Computed values

When a neutral vacancy on the Mo sublattice (V_Mo) in MoNbTiSi6 (P2, No. 3) (simulation box of 36 atoms) is calculated with LAK, the DOS near EF (about ±0.4 eV) is 0.291 states/eV per atom.